With r²SCAN with HSE06 band edges, we obtain for the AlGaN2(000-1)–LaZn4 interface (remark: this method failed its lab check) an n-type Schottky barrier of 2.16 eV and a p-type Schottky barrier of 2.02 eV. With r²SCAN+rVV10 with HSE06 band edges, we obtain for anti-bixbyite Mg3P2(100) on tetragonal ZrO2(001) a valence band discontinuity ΔE_v (positive if higher in Mg3P2) of 3.38 eV and a conduction band discontinuity ΔE_c (positive if higher in Mg3P2) of -0.08 eV. With DFT (r2SCAN), we obtain for crystalline PtTa on amorphous ZrO2 (remark: a learned potential made the glass) a work function of the metal surface exposed by separating the interface of 4.587 eV and an unrelaxed interfacial separation energy per unit area of 3.713 J/m^2. Calculations on the AlN(10-10)–TaSi2 interface with DFT (r2SCAN) yield an interfacial energy of 2.63 J/m^2.